Simulation summary

## Y₂Si₂O₇ [No. 11], (010) in-plane biaxial strain of +1%, no out-of-plane cell relaxation
DFT (r2SCAN) results
remark: doubtful
harmonic average of the effective mass of holes over crystal directions: 4.863 m₀

## MgHg2Zn2Se5 [R3m]
r²SCAN+rVV10 results
harmonic average of the effective mass of holes over crystal directions: 0.173 m₀

## ordered NaIn₀.₅Ga₀.₅Te₂ [No. 38]
LMBJ results
remark: doubtful
harmonic average of the effective mass of holes over crystal directions: 1.227 m₀

## CaAt2 [P-3m1]
DFT (PBEsol) results
harmonic average of the effective mass of holes over crystal directions: 0.604 m₀

## Cs₂Sn₂O₅ [No. 12]
DFT (PBEsol) results
remark: doubtful
harmonic average of the effective mass of holes over crystal directions: 5.339 m₀

## C8H32N4O16P4 [I-4], at 4 GPa
DFT (r2SCAN) results
harmonic average of the effective mass of holes over crystal directions: 5.608 m₀

## TlGaF₆ [No. 148], biaxial ε∥ = -1.5%, (0001) plane
optB88-vdW results
remark: doubtful
harmonic average of the effective mass of holes over crystal directions: 3.089 m₀

## PbAs₂S₄ [No. 166]
rVV10 results
harmonic average of the effective mass of holes over crystal directions: 0.539 m₀

## C₆HCl₂N₃O₆ [No. 5], 1.5 GPa
HSE06+D3 results
remark: doubtful
harmonic average of the effective mass of holes over crystal directions: 5.992 m₀

## wurtzite LiBr, 4.5 GPa
optB88-vdW results
harmonic average of the effective mass of holes over crystal directions: 0.901 m₀

## Cd4SnSiO8 [P2/m], at 4.5 GPa
DFT (PBEsol) results
remark: doubtful
harmonic average of the effective mass of holes over crystal directions: 4.839 m₀

## C4H9NO4Se [Pc], at 3 GPa
rVV10 results
harmonic average of the effective mass of holes over crystal directions: 1.554 m₀

## HfZr₂Se₆ [No. 163]
r²SCAN+D3(BJ) results
harmonic average of the effective mass of holes over crystal directions: 0.539 m₀

## AgAuN2O6 [P2], at 8 GPa
DFT (LDA) results
harmonic average of the effective mass of holes over crystal directions: 1.338 m₀

## ordered MgTiIrIn₀.₅Al₀.₅ [No. 115], biaxial ε∥ = -0.5%, (001) plane
WC results
harmonic average of the effective mass of holes over crystal directions: 0.688 m₀

## ordered Sn₀.₂Ge₀.₈S₀.₆Te₀.₄ [No. 160], (0001) in-plane biaxial strain of +2.4%, no out-of-plane cell relaxation
DFT (PBEsol) results
harmonic average of the effective mass of holes over crystal directions: 0.184 m₀
E_strained − E_unstrained: 10.06 meV per atom
mean in-plane normal stress in the tension-positive convention: 2.940 GPa